Computed values

r2SCAN+rVV10 run on Al3O3N (amorphous), one N2 molecule, static structure, most stable location in one simulation box, center-to-nearest-atom distance in undisturbed glass: 2.08 Å, shortest contact: N···O 2.34 Å (remark: a learned potential made the glass; for the intact gas, which may also react with the glass) finished: harmonic vibrational frequency of the guest's highest mode with the glass atoms frozen = 2400 cm⁻¹, ω_harm of the guest (2nd highest mode, fixed host) = 370 cm⁻¹, 3rd highest harmonic frequency from the guest-only partial Hessian = 320 cm⁻¹, 4th largest harmonic wavenumber of the guest species with the host immobilized = 200 cm⁻¹, 5th largest harmonic wavenumber of the guest species with the host immobilized = 170 cm⁻¹, 6th largest harmonic wavenumber of the guest species with the host immobilized = 130 cm⁻¹
r2SCAN+rVV10 run on amorphous Si30B8O72 (borosilicate glass, 4 B : 15 Si), one triplet O2 molecule, at one cell's bottleneck, in a ring of 8 Si, 2 B and 10 O atoms, centred 1.85 Å from the nearest atom of the undisturbed glass, closest contact O to O 2.44 Å, at the transition state (remark: the glass is a bond-switching model; the search can miss sites where the gas takes an electron or reacts) finished: harmonic vibrational frequency of the guest's highest mode with the glass atoms frozen = 1620 cm⁻¹, ω_harm of the guest (2nd highest mode, fixed host) = 280 cm⁻¹, 3rd highest harmonic frequency from the guest-only partial Hessian = 260 cm⁻¹, 4th largest harmonic wavenumber of the guest species with the host immobilized = 120 cm⁻¹, 5th largest harmonic wavenumber of the guest species with the host immobilized = 80 cm⁻¹